Computed values

r2SCAN run on Tm6IrPt6Au in R-3 finished: atomic volume = 20 Å³/atom
r2SCAN run on Ti2CuC in P63/mmc finished: atomic volume = 13 Å³/atom